First-principles data

crystal, functional, remark, result
single Cu adatom on bare wurtzite ZnO(10-10), transition-state theory on PBEsol with r²SCAN+rVV10's prefactor, the same calculation in r2SCAN+rVV10 missed its lab check on barriers, per-path rate constant for hopping in the lowest-barrier direction at 25 °C 7.1e+07 s⁻¹; per-path rate constant for hopping in the lowest-barrier direction at 100 °C 6.2e+08 s⁻¹; per-path rate constant for hopping in the lowest-barrier direction at 250 °C 7.4e+09 s⁻¹; per-path rate constant for hopping in the lowest-barrier direction at 400 °C 2.9e+10 s⁻¹
"lone Cu adatom on the Si-alloyed Ru(0001) surface, with Si in 25% of top-layer sites", transition-state theory on PBEsol, not checked against measurements; the added element's arrangement is assumed, per-path rate constant for hopping in the lowest-barrier direction at 25 °C 9.8e+08 s⁻¹; per-path rate constant for hopping in the lowest-barrier direction at 100 °C 4.6e+09 s⁻¹; per-path rate constant for hopping in the lowest-barrier direction at 250 °C 2.6e+10 s⁻¹; per-path rate constant for hopping in the lowest-barrier direction at 400 °C 7e+10 s⁻¹
individual Co adatom on a one-atom-thick Cu overlayer lattice-matched to its Co(0001) substrate, transition-state theory on r²SCAN+rVV10 with RPBE's prefactor, "not checked against measurements; the added element's arrangement is assumed; only a scale, as the barrier is under 3 kT", per-path rate constant for hopping in the lowest-barrier direction at 25 °C 9.5e+11 s⁻¹; per-path rate constant for hopping in the lowest-barrier direction at 100 °C 1.1e+12 s⁻¹; per-path rate constant for hopping in the lowest-barrier direction at 250 °C 1.3e+12 s⁻¹; per-path rate constant for hopping in the lowest-barrier direction at 400 °C 1.4e+12 s⁻¹
"B/θ-TaN(0001) (single adatom, clean Ta-terminated surface)", transition-state theory on RPBE with rev-vdW-DF2's prefactor, the same calculation in r2SCAN+rVV10 missed its lab check on barriers, per-path rate constant for hopping in the lowest-barrier direction at 25 °C 83 s⁻¹; per-path rate constant for hopping in the lowest-barrier direction at 100 °C 14000 s⁻¹; per-path rate constant for hopping in the lowest-barrier direction at 250 °C 5.1e+06 s⁻¹; per-path rate constant for hopping in the lowest-barrier direction at 400 °C 1.3e+08 s⁻¹
Ni adatom on Al(111), transition-state theory on r²SCAN+rVV10, "this method missed its lab check on barriers; only a scale, as the barrier is under 3 kT", per-path rate constant for hopping in the lowest-barrier direction at 25 °C 2.6e+11 s⁻¹; per-path rate constant for hopping in the lowest-barrier direction at 100 °C 4.3e+11 s⁻¹; per-path rate constant for hopping in the lowest-barrier direction at 250 °C 7.4e+11 s⁻¹; per-path rate constant for hopping in the lowest-barrier direction at 400 °C 1e+12 s⁻¹
Ru adatom on Pd(100), transition-state theory on PBEsol, the same calculation in r2SCAN+rVV10 missed its lab check on barriers, per-path rate constant for hopping in the lowest-barrier direction at 25 °C 1.1e-08 s⁻¹; per-path rate constant for hopping in the lowest-barrier direction at 100 °C 0.00014 s⁻¹; per-path rate constant for hopping in the lowest-barrier direction at 250 °C 6.9 s⁻¹; per-path rate constant for hopping in the lowest-barrier direction at 400 °C 2700 s⁻¹
"lone Ru adatom on the Mn-alloyed Cu(111) surface, with Mn in 25% of top-layer sites", transition-state theory on RPBE with PBEsol's prefactor, not checked against measurements; the program warned about an electronic state; functionals disagree on its spin; the added element's arrangement is assumed, per-path rate constant for hopping in the lowest-barrier direction at 25 °C 1.2e+09 s⁻¹; per-path rate constant for hopping in the lowest-barrier direction at 100 °C 5.2e+09 s⁻¹; per-path rate constant for hopping in the lowest-barrier direction at 250 °C 2.8e+10 s⁻¹; per-path rate constant for hopping in the lowest-barrier direction at 400 °C 7.1e+10 s⁻¹
Pt adatom on Ir(111), transition-state theory on PBEsol with r²SCAN+rVV10's prefactor, the same calculation in r2SCAN+rVV10 missed its lab check on barriers, per-path rate constant for hopping in the lowest-barrier direction at 25 °C 4.5e+07 s⁻¹; per-path rate constant for hopping in the lowest-barrier direction at 100 °C 3.7e+08 s⁻¹; per-path rate constant for hopping in the lowest-barrier direction at 250 °C 4.1e+09 s⁻¹; per-path rate constant for hopping in the lowest-barrier direction at 400 °C 1.6e+10 s⁻¹
a single W adatom on bare MgO(100), transition-state theory on r²SCAN+rVV10, this method missed its lab check on barriers; assumes that the spin changes freely along the path, per-path rate constant for hopping in the lowest-barrier direction at 25 °C 1.5 s⁻¹; per-path rate constant for hopping in the lowest-barrier direction at 100 °C 470 s⁻¹; per-path rate constant for hopping in the lowest-barrier direction at 250 °C 340000 s⁻¹; per-path rate constant for hopping in the lowest-barrier direction at 400 °C 1.3e+07 s⁻¹
isolated Mo adatom on strained Ti(0001) (in-plane εxx = εyy = −1.5%), transition-state theory on r²SCAN+rVV10 with PBEsol's prefactor, "not checked against measurements; functionals disagree on its spin; only a scale, as the barrier is under 3 kT", per-path rate constant for hopping in the lowest-barrier direction at 25 °C 7.3e+11 s⁻¹; per-path rate constant for hopping in the lowest-barrier direction at 100 °C 8.7e+11 s⁻¹; per-path rate constant for hopping in the lowest-barrier direction at 250 °C 1.1e+12 s⁻¹; per-path rate constant for hopping in the lowest-barrier direction at 400 °C 1.2e+12 s⁻¹
a single W adatom on one layer of pseudomorphic W on Mo(110), transition-state theory on PBEsol with r²SCAN+rVV10's prefactor, not checked against measurements; the added element's arrangement is assumed, per-path rate constant for hopping in the lowest-barrier direction at 25 °C 0.00043 s⁻¹; per-path rate constant for hopping in the lowest-barrier direction at 100 °C 0.58 s⁻¹; per-path rate constant for hopping in the lowest-barrier direction at 250 °C 2100 s⁻¹; per-path rate constant for hopping in the lowest-barrier direction at 400 °C 200000 s⁻¹
individual Ru adatom on Ta(110) at +1.5% (tensile) in-plane biaxial strain, transition-state theory on r²SCAN+rVV10, not checked against measurements, per-path rate constant for hopping in the lowest-barrier direction at 25 °C 2.3 s⁻¹; per-path rate constant for hopping in the lowest-barrier direction at 100 °C 560 s⁻¹; per-path rate constant for hopping in the lowest-barrier direction at 250 °C 290000 s⁻¹; per-path rate constant for hopping in the lowest-barrier direction at 400 °C 9.1e+06 s⁻¹
single Cu adatom on 1 ML pseudomorphic Ag/Pt(111), transition-state theory on PBEsol, "not checked against measurements; the added element's arrangement is assumed; only a scale, as the barrier is under 3 kT", per-path rate constant for hopping in the lowest-barrier direction at 100 °C 1.4e+11 s⁻¹; per-path rate constant for hopping in the lowest-barrier direction at 250 °C 3e+11 s⁻¹; per-path rate constant for hopping in the lowest-barrier direction at 400 °C 4.6e+11 s⁻¹
a single Ni adatom on Ni(111) under 1.5% of biaxial compression, transition-state theory on RPBE, "not checked against measurements; only a scale, as the barrier is under 3 kT", per-path rate constant for hopping in the lowest-barrier direction at 100 °C 1.4e+11 s⁻¹; per-path rate constant for hopping in the lowest-barrier direction at 250 °C 3e+11 s⁻¹; per-path rate constant for hopping in the lowest-barrier direction at 400 °C 4.8e+11 s⁻¹
individual Ir adatom on W(110) at +3% (tensile) in-plane biaxial strain, transition-state theory on RPBE with r²SCAN+rVV10's prefactor, not checked against measurements, per-path rate constant for hopping in the lowest-barrier direction at 25 °C 0.051 s⁻¹; per-path rate constant for hopping in the lowest-barrier direction at 100 °C 23 s⁻¹; per-path rate constant for hopping in the lowest-barrier direction at 250 °C 23000 s⁻¹; per-path rate constant for hopping in the lowest-barrier direction at 400 °C 1.1e+06 s⁻¹
single Rh adatom on the Rh_0.75Au_0.25 surface alloy on Rh(111) (alloyed in the top layer only), transition-state theory on r²SCAN+rVV10 with PBEsol's prefactor, not checked against measurements; functionals disagree on its spin; the slab's magnetism may be an artefact; the added element's arrangement is assumed, per-path rate constant for hopping in the lowest-barrier direction at 25 °C 130 s⁻¹; per-path rate constant for hopping in the lowest-barrier direction at 100 °C 14000 s⁻¹; per-path rate constant for hopping in the lowest-barrier direction at 250 °C 3.1e+06 s⁻¹; per-path rate constant for hopping in the lowest-barrier direction at 400 °C 6.1e+07 s⁻¹
Ru adatom on single-layer 1T-SnS₂, transition-state theory on PBEsol with r²SCAN+rVV10's prefactor, the same calculation in r2SCAN+rVV10 missed its lab check on barriers; assumes that the spin changes freely along the path; functionals disagree on its spin, per-path rate constant for hopping in the lowest-barrier direction at 25 °C 6e-33 s⁻¹; per-path rate constant for hopping in the lowest-barrier direction at 100 °C 7.1e-24 s⁻¹; per-path rate constant for hopping in the lowest-barrier direction at 250 °C 1.6e-13 s⁻¹; per-path rate constant for hopping in the lowest-barrier direction at 400 °C 8.6e-08 s⁻¹
isolated Cu adatom on strained Au(111) (in-plane εxx = εyy = −3%), transition-state theory on PBEsol with r²SCAN+rVV10's prefactor, not checked against measurements, per-path rate constant for hopping in the lowest-barrier direction at 25 °C 6.6e+10 s⁻¹
lone Ru adatom on TiN(111) with F filling all the sites that the next N layer would occupy, transition-state theory on RPBE with r²SCAN+rVV10's prefactor, the same calculation in r2SCAN+rVV10 missed its lab check on barriers; an idealized termination, per-path rate constant for hopping in the lowest-barrier direction at 25 °C 7.3e-07 s⁻¹; per-path rate constant for hopping in the lowest-barrier direction at 100 °C 0.0045 s⁻¹; per-path rate constant for hopping in the lowest-barrier direction at 250 °C 96 s⁻¹; per-path rate constant for hopping in the lowest-barrier direction at 400 °C 24000 s⁻¹
single Bi adatom supported on a MoS₂ monolayer sheet, transition-state theory on HSE06//r²SCAN+rVV10 with r²SCAN+rVV10's prefactor, "the same calculation in r2SCAN+rVV10 missed its lab check on barriers; only a scale, as the barrier is under 3 kT", per-path rate constant for hopping in the lowest-barrier direction at 25 °C 4.2e+11 s⁻¹; per-path rate constant for hopping in the lowest-barrier direction at 100 °C 4.4e+11 s⁻¹; per-path rate constant for hopping in the lowest-barrier direction at 250 °C 4.6e+11 s⁻¹; per-path rate constant for hopping in the lowest-barrier direction at 400 °C 4.7e+11 s⁻¹
"a single Cu adatom on bare NiSi(010), in the setting Pnma, whose b is the shortest axis", transition-state theory on rev-vdW-DF2 with r²SCAN+rVV10's prefactor, "the same calculation in r2SCAN+rVV10 missed its lab check on barriers; the adatom is metastable, as it's lower once it enters or rearranges the surface; the thin slab distorts; the surface is metastable, as it has a lower form", per-path rate constant for hopping in the lowest-barrier direction at 25 °C 30000 s⁻¹; per-path rate constant for hopping in the lowest-barrier direction at 100 °C 1.3e+06 s⁻¹; per-path rate constant for hopping in the lowest-barrier direction at 250 °C 9.4e+07 s⁻¹; per-path rate constant for hopping in the lowest-barrier direction at 400 °C 1e+09 s⁻¹
"lone Ir ad-atom directly on RuAl(110), with no layer in between", transition-state theory on r²SCAN+rVV10 with rev-vdW-DF2's prefactor, this method missed its lab check on barriers; the program warned about an electronic state; the slab's magnetism may be an artefact, per-path rate constant for hopping in the lowest-barrier direction at 25 °C 12 s⁻¹; per-path rate constant for hopping in the lowest-barrier direction at 100 °C 2200 s⁻¹; per-path rate constant for hopping in the lowest-barrier direction at 250 °C 810000 s⁻¹; per-path rate constant for hopping in the lowest-barrier direction at 400 °C 2.2e+07 s⁻¹
Os adatom on Os(0001), transition-state theory on PBEsol with r²SCAN+rVV10's prefactor, the same calculation in r2SCAN+rVV10 missed its lab check on barriers, per-path rate constant for hopping in the lowest-barrier direction at 25 °C 0.11 s⁻¹; per-path rate constant for hopping in the lowest-barrier direction at 100 °C 57 s⁻¹; per-path rate constant for hopping in the lowest-barrier direction at 250 °C 71000 s⁻¹; per-path rate constant for hopping in the lowest-barrier direction at 400 °C 3.7e+06 s⁻¹
single In adatom on H-terminated Si(111) (one H per surface Si atom), transition-state theory on PBEsol with r²SCAN+rVV10's prefactor, "the same calculation in r2SCAN+rVV10 missed its lab check on barriers; a lower site between the capping atoms may have been missed; only a scale, as the barrier is under 3 kT", per-path rate constant for hopping in the lowest-barrier direction at 250 °C 7.3e+10 s⁻¹; per-path rate constant for hopping in the lowest-barrier direction at 400 °C 1.3e+11 s⁻¹